{"compound": "ScGa2AlN4", "space_group": "R-3m, No. 166", "method": "r²SCAN", "atomic volume [A^3/atom]": 9.6}